According to HSE06@PBE, Ge3Si3N8 (P-6) (under uniaxial strain of +1% in the [0001] direction) has a calculated smallest direct gap of 4.702 eV.